At the GGA-PBEsol level, HfSe (P-6m2, No. 187) (same cell size and shape as TiSe) shows a lowest optical phonon frequency at Γ (imaginary shown as negative) of 270.7 1/cm.